{"formula": "TiSnS2Se2", "sg": "P-3m1", "xc": "rVV10", "calculated band-gap energy [eV]": 0.00}
{"formula": "NaFeAlH6", "sg": "P312", "xc": "HSE06", "calculated lowest direct band-gap energy E_dir [eV]": 3.528}
{"formula": "Hf4Fe3Pt", "sg": "P4/mmm", "xc": "HSE12s", "calculated band-gap energy [eV]": 0.00}
{"formula": "Ti2Co4CuRh", "sg": "P4/mmm", "case": "at 10 GPa", "xc": "PET-OMat-S (machine-learned potential)", "volume per atom [Å³/atom]": 11.5}
{"formula": "AgSc4AlSe8", "sg": "P-42m", "xc": "PBEsol", "volume per atom [Å³/atom]": 27.5}
{"formula": "TiMoNi2Al4", "sg": "Pmm2", "xc": "PET-OMat-S (machine-learned potential)", "volume per atom [Å³/atom]": 14.1}
{"formula": "B6P3AsSb2", "sg": "P3m1", "xc": "HSE06", "remark": "doubtful: it includes the strain energy of another functional's geometry", "heat of formation [eV atom⁻¹]": -0.02}
{"formula": "GeHfO3", "sg": "Pm-3m", "xc": "HSE06+BSE", "median optical excitation energy [eV]": 4.777}
{"formula": "Hf2Cu2AlSiAs2", "sg": "P-4m2", "xc": "mBEEF", "heat of formation [eV atom⁻¹]": -0.53}
{"formula": "Cu2NbVO6", "sg": "R3", "case": "-3% uniaxial strain along [0001]", "xc": "r2SCAN", "remark": "doubtful", "hole effective mass mh* harmonically averaged over directions [m_e]": 3.096}
{"formula": "C4H6O2S2", "sg": "P-1", "xc": "DD-r²SCANH", "calculated band-gap energy [eV]": 5.59}
{"formula": "Re3S4Se2", "sg": "P3m1", "xc": "LAK", "remark": "doubtful: it includes the strain energy of another functional's geometry", "heat of formation [eV atom⁻¹]": -0.23}
{"formula": "Mn2Pt5Co", "sg": "P3m1", "xc": "r2SCAN", "net magnetic moment μ [Bohr magnetons per atom]": 1.37}
{"formula": "TiV2NiSi2", "sg": "R-3m", "xc": "MS1", "remark": "doubtful: it includes the strain energy of another functional's geometry", "heat of formation [eV atom⁻¹]": 0.00}
{"formula": "CsGaCl3", "sg": "Pm-3m", "case": "started as Pm-3m", "xc": "WC", "calculated band-gap energy [eV]": 0.00}
{"formula": "C2N4O4Te3", "sg": "C2/c", "xc": "HSE06+D3", "ρ_calc [g cm⁻³]": 3.562, "average nearest-neighbor distance [Å]": 1.505, "cell length a [Å]": 14.36, "lattice constant b [Å]": 9.143, "cell parameter along the c axis [Å]": 9.196, "∠(a, c) of the conventional cell [°]": 125.5}